First-principles data

When a Si dangling bond (backed by two Si and one Ge, a model of the Pb1 centre) with added F near the interface of SiO₂ on biaxially strained Si₀.₅Ge₀.₅(001) (in-plane lattice constant of Si) (1.0 Å deep in Si₀.₅Ge₀.₅, measured from interface 1) is calculated with hybrid DFT (HSE06) (remark: one site in one model; shallow levels aren't counted; a lower structure may be missing), the stable charge state across the Si₀.₅Ge₀.₅ band gap is 0.00 e.